Computed values

Task: estimate the r2SCAN+rVV10 result for RbLiTlCl3 [#11].
Answer: average QTAIM atomic volume of Rb 27.4 Å³, average QTAIM atomic volume of Li 3.6 Å³, average QTAIM atomic volume of Tl 32.9 Å³ and average QTAIM atomic volume of Cl 35.1 Å³

Q: What does r²SCAN give for CeUSbN2 [#107]?
A: The average QTAIM atomic volume of Ce is 18.4 Å³, the average QTAIM atomic volume of U is 18.6 Å³, the average QTAIM atomic volume of Sb is 35.6 Å³ and the average QTAIM atomic volume of N is 12.2 Å³.

Task: estimate the r²SCAN result for Hg3Tl [#221].
Answer: average QTAIM atomic volume of Hg 27.6 Å³ and average QTAIM atomic volume of Tl 26.5 Å³

Task: estimate the r²SCAN result for TaV2B6 [#191].
Answer: average QTAIM atomic volume of Ta 10.8 Å³, average QTAIM atomic volume of V 8.3 Å³ and average QTAIM atomic volume of B 7.9 Å³

Q: What does r²SCAN give for Ag3InF8 [#1]?
A: The average QTAIM atomic volume of Ag is 18.0 Å³, the average QTAIM atomic volume of In is 11.5 Å³ and the average QTAIM atomic volume of F is 15.6 Å³.

Task: estimate the r²SCAN result for La3NiPt [#12].
Answer: average QTAIM atomic volume of La 27.6 Å³, average QTAIM atomic volume of Ni 22.9 Å³ and average QTAIM atomic volume of Pt 31.9 Å³

Q: What does r2SCAN+rVV10 give for K3Ag3Ta2S8 [#15]?
A: The average QTAIM atomic volume of K is 22.1 Å³, the average QTAIM atomic volume of Ag is 22.6 Å³, the average QTAIM atomic volume of Ta is 13.8 Å³ and the average QTAIM atomic volume of S is 32.8 Å³.

Q: What does r2SCAN+rVV10 give for C3H7NO [#2]?
A: The average QTAIM atomic volume of C is 8.2 Å³, the average QTAIM atomic volume of H is 6.0 Å³, the average QTAIM atomic volume of O is 17.5 Å³ and the average QTAIM atomic volume of N is 10.8 Å³.

Task: estimate the r²SCAN result for Sn2OF5 [C2/m].
Answer: average QTAIM atomic volume of Sn 11.9 Å³, average QTAIM atomic volume of O 14.0 Å³ and average QTAIM atomic volume of F 15.2 Å³

Task: estimate the r2SCAN+rVV10 result for Ca3AsP [#15].
Answer: average QTAIM atomic volume of Ca 16.1 Å³, average QTAIM atomic volume of As 49.5 Å³ and average QTAIM atomic volume of P 46.2 Å³

Task: estimate the r²SCAN result for Y5Rh3 [#2].
Answer: average QTAIM atomic volume of Y 18.6 Å³ and average QTAIM atomic volume of Rh 33.9 Å³

Task: estimate the r2SCAN+rVV10 result for La6BiSb5 [#12].
Answer: average QTAIM atomic volume of La 24.6 Å³, average QTAIM atomic volume of Bi 46.5 Å³ and average QTAIM atomic volume of Sb 45.4 Å³